Computed values

r2SCAN+rVV10 predicts that monoclinic BeTl2Br4 (P21/m) has a hull distance of 0.0 meV atom⁻¹, an energy of cohesion of 3.15 eV per atom, a mass per unit volume of 5.89 g/cm³ and a formation energy E_f calculated with spin–orbit coupling (SOC) of -1.017 eV per atom.